Simulation summary

Crystal & Space group & lab value & Method & Result \\
\hline
LiOH·4H2O & Cm, No. 8 & - & r2SCAN+D4 & ΔHf -1.13 eV/atom \\
diaspore (AlO(OH)) & Pnma, No. 62 & - & HSE06 & calculated Eg^dir 7.68 eV \\
Na2CO2(C2O4) & P-1 & - & PBE0 & ΔHf -1.48 eV/atom \\
CdSiP2 & I-42d, No. 122 & smallest direct gap = 2.65 eV (chalcopyrite, 293 K, thermoreflectance) & HSE06 & calculated Eg^dir 2.01 eV \\
TlBaLuF6 (thallium barium lutetium fluoride) & P-6, No. 174 & - & HSE06 & calculated band gap 4.64 eV \\
CuBeP (copper beryllium phosphide) & F-43m, No. 216 & - & r2SCAN & r2SCAN high-frequency relative permittivity 14.29 \\
Sc2InCl5F2 & C2/m, No. 12 & - & r2SCAN+rVV10 & ΔHf -2.65 eV/atom \\
Be2NbN3 (beryllium niobium nitride) & C2/c, No. 15 & - & derived from the RPA on formation and cohesion (on PBEsol's orbitals) & RPA-calculated energy of formation per atom of nitrogen -1.94 eV \\
MnNiRuSb & F-43m & - & r2SCAN & largest atom-resolved magnetic moment 3.86 μ_B; volume magnetization μ0M 1.04 T; magnitude of the spin polarization at the Fermi level 50 %; min(E_non-FM) − EFM 6 meV per magnetic atom \\
Pt-Ga compound PtGa & P6_3/mmc, No. 194 & - & r2SCAN & magnetization M 0.00 μ_B/atom \\
Nb2RuIrGe2 (niobium ruthenium iridium germanide) & Pmc2_1, No. 26 & - & r2SCAN & ΔHf -0.53 eV/atom \\
Sc3PS3 & Pmmm, No. 47 & - & r2SCAN+rVV10 & ΔHf -2.03 eV/atom \\
AlSi2O5(OH) & P1, No. 1 & Al2Si4O10(OH)2 (pyrophyllite, P-1): formation enthalpy = -5640 kJ/mol (298.15 K) & r2SCAN+D4 & ΔHf -2.79 eV/atom \\
Zr2SiOS2 & P4/nmm, No. 129 & - & PBE & atomic volume 15.5 Å³/atom \\
LaCoSi3 (lanthanum cobalt silicide) & I4mm, No. 107 & - & r2SCAN & ΔHf -0.62 eV/atom \\
Li3LuI6 & C2 & - & r2SCAN+rVV10 & atomic volume 32.3 Å³/atom \\